crystal & case & theory & remark & zero-point correction to the activation barrier [eV] \\
\hline
otherwise clean Si(001)-2×1 & reaction CH3* + H* → CH4(g) (recombinative desorption) at facing atoms of two dimer rows (Si-CH3 and Si-H), 2.36 nm² cell & r2SCAN+rVV10 & a bare dimer is flat rather than buckled in some state & -0.09 \\